Relaxed structures from a DFT study of Al on Hf's site near the interface of amorphous HfO2 on amorphous Al2O3

They can include metastable forms and reference structures, such as a clean host or a free molecule. Learned potentials proposed many of the starting structures, and made any amorphous part.

A periodic cell (Al53Hf39O158, net moment 1 μB), relaxed in r2SCAN:
250
Lattice="11 0 0 0 11 0 0 0 23.3476" pbc="T T T"
Al 7.781 5.763 0.004
Al 3.32 7.199 0.052
O 0.76 4.56 0.187
Hf 0.034 6.61 0.341
Hf 1.225 9.542 0.302
Hf 4.696 2.266 0.443
O 2.437 0.216 0.525
O 9.668 3.107 0.507
O 3.762 5.487 0.559
O 7.105 7.289 0.633
Hf 8.191 1.847 0.814
Hf 8.056 8.973 1.115
Hf 4.529 10.026 1.06
O 1.752 7.664 1.2
O 10.017 8.251 1.228
O 4.428 7.852 1.375
O 8.624 10.992 1.492
O 7.463 5.01 1.611
O 0.978 1.975 1.674
Hf 5.361 5.831 1.862
O 6.319 9.858 1.895
O 4.461 1.107 2.02
O 5.061 3.744 1.954
O 10.144 5.616 2.024
Hf 0.073 3.795 2.163
O 0.817 10.036 2.265
O 7.12 1.79 2.643
O 3.357 9.928 2.698
Hf 2.227 0.706 2.777
O 1.611 4.487 3.096
Hf 2.849 7.99 3.117
O 8.415 9.093 3.218
Hf 8.457 5.299 3.346
O 3.876 6.262 3.341
Hf 10.59 8.715 3.251
O 9.549 3.494 3.53
O 6.588 6.48 3.512
Hf 7.421 10.938 3.472
Hf 5.309 2.594 3.629
O 1.034 7.456 3.759
O 3.439 1.816 4.08
O 9.436 7.057 4.157
O 7.081 3.962 4.332
O 9.041 0.571 4.544
O 1.166 0.808 4.49
O 4.536 4.174 4.612
Hf 2.678 5.091 4.643
Hf 7.486 7.927 4.757
O 6.433 9.757 4.864
Hf 8.43 2.506 5.012
O 3.246 8.438 5.013
O 10.738 9.488 5.047
O 6.466 1.504 5.107
Al 10.723 0.26 5.518
O 1.92 3.477 5.588
Hf 5.76 5.513 5.606
O 7.791 6.007 5.7
O 5.791 7.537 5.897
Hf 2.617 1.568 5.966
O 10.072 5.073 6.017
O 1.35 6.048 5.988
Hf 10.569 7.216 5.99
O 4.157 0.205 6.067
Hf 4.669 9.224 6.058
O 10.348 2.061 6.167
O 8.633 8.517 6.266
O 3.846 5.774 6.5
O 1.37 0.17 6.882
O 8.148 3.163 6.872
Hf 0.569 4.107 6.926
O 4.328 2.765 6.955
Hf 5.619 1.198 7.189
O 0.951 8.254 7.23
O 9.877 10.697 7.337
Hf 8.456 5.097 7.444
O 7.68 0.837 7.51
O 6.312 4.97 7.488
Hf 7.94 9.847 7.511
Hf 2.533 6.92 7.616
O 5.879 10.079 7.711
O 1.622 2.288 7.802
O 9.715 6.837 7.817
O 3.729 8.619 7.85
Hf 9.406 1.774 8.036
O 1.538 5.228 8.311
Hf 0.567 9.928 8.309
O 10.086 3.8 8.383
Hf 4.842 4.024 8.533
O 3.924 0.733 8.707
O 5.98 2.375 8.896
O 4.102 5.875 9.296
O 8.369 9.211 9.299
O 0.005 0.805 9.364
Hf 4.31 9.851 9.415
O 8.362 5.469 9.493
Hf 2.241 1.534 9.648
O 3.136 3.437 9.571
O 2.11 10.285 9.695
O 2.058 7.24 9.815
Hf 9.409 7.295 9.81
O 10.935 8.707 9.858
O 8.861 2.172 9.957
O 5.816 8.412 10.028
Hf 2.162 5.216 10.233
Hf 9.57 4.03 10.496
O 5.841 10.912 10.46
O 0.761 3.802 10.556
Hf 5.578 1.884 10.836
O 5.559 3.983 10.79
Hf 4.606 7.049 10.873
O 10.501 6.048 10.984
Hf 7.274 9.59 11.043
O 3.599 8.828 11.161
Hf 10.202 0.822 11.276
O 3.698 1.492 11.254
Hf 1.485 8.82 11.27
O 8.378 7.845 11.46
O 1.285 1.436 11.587
O 8.262 0.258 11.742
O 8.244 4.407 12.026
O 3.179 5.95 11.964
O 6.17 6.446 12.031
O 10.156 2.678 12.087
Al 6.509 4.686 12.06
O -0.001 10.087 12.076
Al 0.858 3.176 12.218
O 6.472 2.078 12.657
Al 10.731 6.258 12.745
Al 2.735 1.209 12.753
O 1.104 7.431 12.798
Al 7.504 7.309 12.962
O 6.855 9.074 12.979
O 0.61 4.76 13.106
O 2.134 10.467 13.226
Al 8.135 1.321 13.299
O 2.23 2.913 13.355
O 9.062 6.316 13.542
O 4.255 0.647 13.649
Al 2.732 6.607 13.604
O 9.836 0.713 13.664
O 6.582 4.559 13.854
Al 0.348 10.645 13.859
Al 8.372 4.527 13.97
O 3.536 8.192 13.98
Al 5.637 1.553 14.172
O 8.642 2.792 14.277
Al 3.578 10.018 14.266
O 7.027 0.469 14.494
O 4.37 5.858 14.453
Al 6.833 9.704 14.645
Al 1.513 4.085 14.679
O 6.753 7.285 14.727
O 0.869 1.19 14.888
Al 10.226 2.097 14.911
Al 4.892 7.526 15.003
Al 5.379 4.605 15.125
O 1.944 5.839 15.063
O 10.826 9.618 15.205
O 5.179 9.491 15.278
O 5.226 2.793 15.385
O 10.831 3.792 15.356
O 8.22 9.17 15.61
O 8.421 5.186 15.787
O 3.072 10.807 15.786
Al 8.2 7.293 15.884
Al 2.189 1.341 16.048
O 2.403 3.197 15.989
O 9.974 7.068 16.203
O 9.643 1.199 16.319
Al 10.244 5.173 16.438
Al 9.318 10.402 16.353
Al 0.056 8.442 16.504
O 4.306 7.336 16.669
Al 2.276 6.258 16.807
O 5.845 4.886 16.875
Al 4.338 10.306 17.013
Al 5.506 2.398 17.162
O 1.626 7.921 17.16
O 5.303 0.724 17.34
Al 7.633 4.658 17.328
O 7.25 2.845 17.36
O 0.723 5.509 17.357
O 7.357 7.164 17.48
Al 8.516 1.649 17.568
O 10.351 9.689 17.634
O 8.014 10.97 17.608
O 2.48 1.554 17.757
Al 2.533 3.394 17.787
Al 5.61 7.617 17.807
O 9.581 4.384 17.94
O 3.193 5.177 17.896
O 5.524 9.334 18.025
O 2.953 10.075 18.214
O 4.412 3.168 18.42
Al 4.903 4.98 18.459
Al 2.111 8.659 18.701
Al 6.867 10.255 18.7
O 1.162 3.558 18.959
Al 0.152 5.069 19.043
O 9.137 2.057 19.139
O 7.609 5.13 19.069
O 5.318 6.586 19.177
Al 10.692 10.378 19.241
Al 2.685 0.516 19.264
Al 8.013 6.977 19.27
O 9.737 6.885 19.519
O 7.664 8.867 19.502
O 0.852 0.642 19.567
Al 8.813 3.847 19.593
O 0.675 8.991 19.695
O 1.12 6.267 19.989
O 3.064 7.932 19.961
O 6.707 0.444 20.088
Al 0.996 2.32 20.209
O 2.749 2.008 20.298
O 5.353 4.446 20.288
Al 3.975 3.227 20.416
O 9.445 10.78 20.397
Al 8.268 1.286 20.538
Al 0.003 7.564 20.496
O 3.78 10.661 20.549
O 10.252 4.258 20.556
Al 2.692 6.333 20.812
O 7.829 3.047 20.865
Al 5.729 6.105 20.995
O 7.274 6.989 21.003
O 2.986 4.556 21.15
Al 7.268 8.729 21.215
Al 3.995 8.904 21.154
Al 5.294 0.309 21.263
O 5.067 2.251 21.445
O 5.683 9.389 21.504
Al 6.389 3.501 21.669
O 4.338 6.989 21.737
O 0.495 2.47 21.921
Al 9.551 10.636 22.146
O 0.067 8.13 22.208
O 8.485 1.021 22.316
Al 10.386 3.929 22.368
O 6.406 5.114 22.427
O 1.947 6.394 22.46
O 8.387 9.324 22.459
O 9.454 5.596 22.747
O 3.146 8.998 22.797
Al 2.511 4.606 22.929
O 0.102 10.992 22.856
O 5.189 0.371 23.045
Al 1.365 1.599 23.282
O 6.625 2.727 23.322
O 2.837 2.841 23.256

A periodic cell (Al53Hf39O158, charge +1), relaxed in r2SCAN:
250
Lattice="11 0 0 0 11 0 0 0 23.3476" pbc="T T T"
Al 7.762 5.726 0.013
Al 3.293 7.171 0.103
O 0.732 4.519 0.181
Hf 0.02 6.567 0.34
Hf 1.177 9.489 0.334
Hf 4.664 2.216 0.463
O 9.646 3.083 0.513
O 2.409 0.151 0.612
O 3.745 5.451 0.585
O 7.073 7.248 0.637
Hf 8.161 1.825 0.814
Hf 8.017 8.936 1.07
Hf 4.446 9.997 1.114
O 9.997 8.233 1.197
O 1.731 7.625 1.276
O 4.386 7.828 1.432
O 8.586 10.966 1.482
O 7.442 4.977 1.622
O 0.927 1.914 1.714
O 6.288 9.834 1.818
Hf 5.342 5.783 1.871
O 5.03 3.693 1.974
O 10.134 5.596 2.038
O 4.439 1.056 2.066
Hf 0.026 3.747 2.138
O 0.774 9.998 2.296
O 7.083 1.763 2.645
Hf 2.164 0.65 2.856
O 3.345 9.868 2.866
O 1.639 4.432 2.971
Hf 2.807 7.936 3.231
Hf 10.523 8.67 3.221
O 8.364 9.043 3.174
Hf 8.441 5.277 3.359
O 3.857 6.228 3.384
Hf 7.362 10.884 3.394
O 9.528 3.47 3.534
O 6.553 6.435 3.524
Hf 5.262 2.513 3.636
O 0.976 7.451 3.824
O 3.362 1.8 4.116
O 9.4 7.045 4.157
O 7.069 3.939 4.34
O 8.97 0.497 4.485
Hf 2.662 4.902 4.543
O 1.119 0.691 4.581
O 4.548 4.121 4.589
Hf 7.448 7.92 4.749
O 6.28 9.69 4.684
Hf 8.407 2.457 4.996
O 10.655 9.409 5.037
O 6.452 1.489 5.146
O 3.193 8.177 5.284
Al 10.566 0.18 5.431
O 1.781 3.404 5.527
Hf 5.804 5.476 5.539
O 7.816 5.977 5.656
O 1.458 6.005 5.877
O 5.754 7.492 5.894
Hf 10.63 7.196 5.951
Hf 4.696 9.268 6.032
O 4.184 0.219 6.057
Hf 2.553 1.543 6.059
O 10.271 1.954 6.085
O 10.149 5.126 6.077
O 8.501 8.601 6.26
O 3.914 5.498 6.623
O 8.191 3.174 6.846
O 4.258 2.741 6.884
Hf 0.688 4.179 7.018
O 1.676 10.97 7.021
Hf 5.64 1.228 7.186
O 0.95 8.19 7.227
Hf 2.685 7.014 7.312
O 9.974 10.681 7.277
Hf 8.485 5.107 7.422
O 6.355 5.005 7.472
O 7.736 0.849 7.592
Hf 8.031 9.867 7.628
O 5.941 10.082 7.646
O 1.579 2.45 7.842
O 9.646 6.925 7.802
O 3.753 8.687 7.876
Hf 9.497 1.789 7.991
Hf 4.69 4.165 8.293
O 1.524 5.518 8.312
Hf 0.715 9.963 8.252
O 10.111 3.833 8.373
O 3.962 0.792 8.716
O 5.917 2.547 8.792
O 3.918 6.132 9.245
O 0.026 0.759 9.351
O 8.665 9.286 9.409
Hf 4.361 9.91 9.428
O 8.383 5.479 9.509
Hf 2.228 1.626 9.586
O 3.192 3.603 9.607
Hf 9.405 7.209 9.821
O 2.161 10.339 9.809
O 1.624 7.604 9.941
O 0.326 8.319 9.928
O 8.93 2.173 9.954
O 5.936 8.451 9.989
Hf 2.124 5.268 10.201
O 5.924 10.989 10.417
O 0.835 3.754 10.498
Hf 9.593 4.017 10.504
Hf 5.554 2.026 10.727
O 5.552 4.102 10.834
Hf 4.759 7.052 10.855
O 10.571 5.988 10.966
O 3.72 8.795 11.132
Hf 7.349 9.645 11.055
O 3.709 1.577 11.221
Hf 10.217 0.886 11.259
O 8.458 7.865 11.473
O 1.303 1.452 11.584
Hf 1.642 9.033 11.557
O 8.3 0.306 11.751
O 3.154 6.105 11.854
O 8.285 4.413 12.031
O 10.211 2.738 12.096
Al 6.555 4.697 12.095
O 6.27 6.472 12.053
O 10.982 10.124 12.062
Al 0.921 3.202 12.201
O 6.464 2.117 12.595
Al 2.772 1.262 12.717
Al 10.777 6.277 12.737
O 1.105 7.492 12.855
Al 7.579 7.34 12.979
O 6.919 9.107 12.969
O 0.722 4.806 13.06
O 2.153 10.448 13.186
Al 8.125 1.364 13.284
O 2.273 2.93 13.356
O 9.12 6.318 13.537
O 4.247 0.658 13.623
Al 2.751 6.619 13.585
O 9.836 0.755 13.658
O 6.621 4.583 13.877
O 3.546 8.219 13.943
Al 0.314 10.698 13.88
Al 8.408 4.552 13.991
Al 5.63 1.594 14.112
O 8.644 2.813 14.273
Al 3.619 10.036 14.274
O 4.392 5.879 14.374
O 7.013 0.508 14.462
Al 6.851 9.744 14.636
Al 1.542 4.106 14.676
O 6.786 7.307 14.717
O 0.882 1.206 14.866
Al 10.225 2.127 14.904
Al 4.916 7.544 14.97
Al 5.381 4.625 15.108
O 1.983 5.852 15.062
O 5.194 9.501 15.241
O 10.832 9.64 15.203
O 5.21 2.812 15.349
O 10.835 3.836 15.307
O 8.225 9.201 15.612
O 8.437 5.207 15.792
O 3.069 10.808 15.776
Al 8.204 7.325 15.905
Al 2.191 1.349 16.047
O 2.395 3.2 15.993
O 9.978 7.094 16.21
O 9.65 1.221 16.316
Al 10.246 5.194 16.441
Al 9.32 10.423 16.368
Al 0.067 8.462 16.505
O 4.319 7.332 16.629
Al 2.282 6.267 16.812
O 5.836 4.896 16.859
Al 4.323 10.322 17.027
Al 5.499 2.407 17.131
O 1.631 7.928 17.167
O 5.299 0.733 17.319
O 7.244 2.855 17.326
Al 7.626 4.664 17.317
O 0.727 5.514 17.356
O 7.35 7.166 17.481
Al 8.507 1.664 17.559
O 10.358 9.704 17.633
O 8.011 10.983 17.608
O 2.476 1.547 17.755
Al 2.536 3.392 17.794
Al 5.599 7.615 17.798
O 9.585 4.386 17.94
O 3.192 5.18 17.898
O 5.516 9.337 18.005
O 2.945 10.072 18.221
O 4.411 3.167 18.404
Al 4.901 4.976 18.458
Al 2.104 8.655 18.721
Al 6.858 10.258 18.694
O 1.163 3.553 18.962
Al 0.149 5.056 19.042
O 9.104 2.061 19.139
O 7.594 5.12 19.06
O 5.306 6.586 19.172
Al 10.683 10.378 19.248
Al 2.667 0.511 19.273
Al 7.997 6.969 19.272
O 9.719 6.875 19.53
O 7.651 8.864 19.49
O 0.839 0.643 19.57
Al 8.798 3.844 19.596
O 0.657 8.983 19.701
O 1.104 6.248 20.013
O 3.04 7.918 19.987
O 6.682 0.433 20.096
Al 0.986 2.319 20.22
O 2.74 2.005 20.295
O 5.332 4.439 20.291
Al 3.962 3.22 20.427
O 9.433 10.785 20.396
Al 8.243 1.283 20.538
Al 10.989 7.552 20.501
O 10.249 4.228 20.557
O 3.739 10.643 20.572
Al 2.671 6.316 20.848
O 7.816 3.046 20.881
Al 5.706 6.097 21.004
O 7.251 6.981 20.999
O 2.968 4.535 21.184
Al 7.243 8.723 21.196
Al 3.965 8.886 21.186
Al 5.261 0.284 21.276
O 5.046 2.233 21.459
O 5.659 9.374 21.498
Al 6.366 3.482 21.681
O 4.313 6.969 21.763
O 0.479 2.43 21.938
Al 9.539 10.631 22.143
O 0.072 8.103 22.219
O 8.464 1.009 22.318
Al 10.37 3.892 22.362
O 6.385 5.095 22.434
O 8.377 9.307 22.434
O 1.928 6.367 22.503
O 9.435 5.566 22.754
O 3.113 8.966 22.839
O 0.09 10.968 22.876
Al 2.491 4.565 22.957
O 5.103 0.326 23.062
Al 1.331 1.542 23.318
O 6.589 2.696 23.334
O 2.804 2.79 23.29

A periodic cell (Al53Hf39O158, net moment 1 μB), relaxed in HSE06:
250
Lattice="11 0 0 0 11 0 0 0 23.3476" pbc="T T T"
Al 7.773 5.767 -0.002
Al 3.313 7.207 0.045
O 0.754 4.57 0.185
Hf 0.023 6.618 0.333
Hf 1.213 9.556 0.301
Hf 4.691 2.272 0.432
O 2.418 0.231 0.511
O 9.665 3.105 0.505
O 3.758 5.496 0.55
O 7.12 7.3 0.616
Hf 8.183 1.848 0.799
Hf 4.527 10.034 1.046
Hf 8.055 8.982 1.104
O 1.742 7.675 1.188
O 10.02 8.267 1.224
O 4.42 7.852 1.371
O 8.611 0 1.488
O 7.439 5.023 1.604
O 0.981 1.991 1.676
Hf 5.339 5.829 1.869
O 6.316 9.864 1.885
O 4.439 1.107 2
O 5.047 3.744 1.951
O 10.127 5.621 2.015
Hf 0.068 3.808 2.161
O 0.807 10.052 2.259
O 7.101 1.787 2.621
O 3.338 9.93 2.661
Hf 2.228 0.71 2.766
O 1.586 4.497 3.117
Hf 2.843 7.995 3.1
Hf 10.585 8.731 3.25
O 8.41 9.095 3.208
Hf 8.443 5.304 3.33
O 3.857 6.259 3.33
O 9.539 3.509 3.525
O 6.582 6.483 3.515
Hf 7.422 10.943 3.462
Hf 5.318 2.602 3.627
O 1.031 7.484 3.758
O 3.454 1.812 4.074
O 9.429 7.061 4.157
O 7.081 3.963 4.324
O 9.045 0.594 4.521
O 1.183 0.814 4.495
O 4.542 4.181 4.614
Hf 2.682 5.091 4.65
Hf 7.488 7.929 4.755
O 6.448 9.759 4.864
Hf 8.429 2.515 5.012
O 3.274 8.476 4.973
O 10.729 9.517 5.034
O 6.481 1.505 5.093
Al 10.721 0.282 5.493
O 1.936 3.478 5.604
Hf 5.756 5.52 5.617
O 7.785 6.007 5.706
O 5.807 7.545 5.902
Hf 2.634 1.569 5.954
O 10.064 5.074 6.03
O 1.331 6.042 5.985
Hf 10.549 7.208 5.992
O 4.173 0.21 6.082
Hf 4.68 9.223 6.056
O 10.347 2.062 6.163
O 8.64 8.514 6.264
O 3.833 5.828 6.456
O 1.381 0.206 6.909
O 8.155 3.155 6.879
Hf 0.564 4.1 6.919
O 4.356 2.763 6.982
Hf 5.626 1.189 7.209
O 0.937 8.253 7.218
O 9.88 10.699 7.341
Hf 8.452 5.091 7.447
O 7.686 0.826 7.516
O 6.302 4.962 7.491
Hf 7.949 9.84 7.513
Hf 2.508 6.923 7.604
O 5.889 10.067 7.715
O 1.63 2.246 7.795
O 9.703 6.83 7.822
O 3.726 8.611 7.838
Hf 9.414 1.769 8.038
O 1.577 5.192 8.29
Hf 0.568 9.934 8.303
O 10.097 3.791 8.385
Hf 4.874 3.995 8.583
O 3.95 0.715 8.731
O 6 2.345 8.928
O 4.133 5.849 9.326
O 8.367 9.196 9.301
O 0.015 0.785 9.374
Hf 4.321 9.823 9.414
O 8.372 5.455 9.494
O 3.154 3.413 9.582
Hf 2.263 1.51 9.658
O 2.119 10.267 9.69
O 2.045 7.21 9.783
Hf 9.406 7.287 9.813
O 10.936 8.702 9.848
O 8.895 2.161 9.962
O 5.821 8.399 10.04
Hf 2.195 5.197 10.216
Hf 9.586 4.026 10.504
O 5.838 10.884 10.485
O 0.773 3.82 10.571
O 5.578 3.954 10.809
Hf 5.582 1.852 10.861
Hf 4.629 7.03 10.892
O 10.483 6.045 10.997
O 3.59 8.793 11.143
Hf 7.285 9.578 11.053
Hf 1.482 8.791 11.247
Hf 10.219 0.82 11.288
O 3.7 1.472 11.269
O 8.383 7.838 11.466
O 1.296 1.44 11.586
O 8.274 0.25 11.745
O 8.257 4.393 12.036
O 3.181 5.951 11.961
O 6.191 6.424 12.038
O 10.172 2.679 12.087
Al 6.528 4.664 12.072
O 0.028 10.081 12.08
Al 0.868 3.177 12.225
O 6.483 2.065 12.672
Al 10.734 6.246 12.75
Al 2.738 1.207 12.769
O 1.105 7.419 12.793
Al 7.517 7.295 12.969
O 6.869 9.058 12.984
O 0.614 4.755 13.12
Al 8.143 1.309 13.305
O 2.143 10.487 13.259
O 2.225 2.904 13.369
O 9.068 6.305 13.551
Al 2.731 6.606 13.604
O 4.266 0.65 13.658
O 9.853 0.714 13.656
O 6.591 4.55 13.863
Al 0.36 10.644 13.868
Al 8.381 4.518 13.976
O 3.536 8.192 13.983
Al 5.651 1.543 14.187
O 8.649 2.782 14.276
Al 3.586 10.023 14.281
O 4.379 5.857 14.449
O 7.037 0.452 14.496
Al 6.837 9.686 14.647
Al 1.507 4.082 14.688
O 6.759 7.286 14.732
O 0.863 1.187 14.911
Al 10.229 2.092 14.914
Al 4.891 7.524 15.004
Al 5.385 4.604 15.126
O 1.952 5.835 15.065
O 10.821 9.618 15.209
O 5.181 9.487 15.272
O 5.233 2.791 15.39
O 10.825 3.792 15.363
O 8.221 9.165 15.62
O 8.422 5.183 15.795
O 3.089 10.823 15.797
Al 8.2 7.292 15.891
O 2.399 3.196 15.996
Al 2.19 1.347 16.054
O 9.97 7.069 16.208
O 9.628 1.196 16.314
Al 10.238 5.173 16.444
Al 9.316 10.402 16.355
Al 0.049 8.444 16.508
O 4.313 7.331 16.667
Al 2.267 6.257 16.807
O 5.842 4.88 16.876
Al 4.337 10.322 17.028
Al 5.507 2.406 17.168
O 1.62 7.922 17.161
Al 7.627 4.664 17.334
O 5.312 0.731 17.358
O 7.25 2.852 17.364
O 0.717 5.51 17.357
O 7.354 7.156 17.482
Al 8.508 1.649 17.565
O 10.355 9.698 17.633
O 8.013 10.971 17.61
O 2.478 1.558 17.762
Al 2.531 3.397 17.791
Al 5.611 7.619 17.804
O 9.581 4.392 17.949
O 3.186 5.178 17.892
O 5.519 9.336 18.017
O 2.946 10.08 18.218
O 4.405 3.176 18.417
Al 4.894 4.986 18.454
Al 2.103 8.664 18.701
Al 6.858 10.263 18.694
O 1.161 3.562 18.961
Al 0.147 5.068 19.044
O 9.13 2.059 19.133
O 7.607 5.131 19.071
O 5.31 6.588 19.17
Al 10.69 10.386 19.24
Al 2.677 0.523 19.267
Al 8.006 6.978 19.272
O 9.726 6.889 19.526
O 7.649 8.87 19.493
O 0.848 0.649 19.571
Al 8.81 3.847 19.59
O 0.665 8.995 19.691
O 1.113 6.272 19.986
O 3.051 7.941 19.965
O 6.699 0.444 20.087
Al 0.995 2.328 20.211
O 2.746 2.016 20.295
O 5.342 4.453 20.281
Al 3.966 3.239 20.415
O 9.438 10.786 20.387
Al 8.259 1.289 20.528
Al 10.996 7.567 20.491
O 3.773 10.667 20.546
O 10.248 4.251 20.557
Al 2.684 6.343 20.812
O 7.819 3.045 20.852
Al 5.721 6.11 20.986
O 7.26 7.001 20.993
O 2.98 4.568 21.147
Al 7.255 8.738 21.204
Al 3.986 8.911 21.152
Al 5.286 0.312 21.255
O 5.058 2.263 21.442
O 5.671 9.396 21.498
Al 6.384 3.507 21.657
O 4.329 6.996 21.729
O 0.497 2.477 21.923
Al 9.54 10.641 22.132
O 0.056 8.123 22.201
O 8.479 1.027 22.304
Al 10.381 3.933 22.371
O 6.408 5.12 22.409
O 8.374 9.335 22.447
O 1.942 6.4 22.458
O 9.447 5.592 22.746
O 3.143 9.007 22.797
O 0.084 10.986 22.847
Al 2.505 4.619 22.922
O 5.18 0.381 23.033
Al 1.365 1.623 23.285
O 6.618 2.734 23.311
O 2.834 2.857 23.252
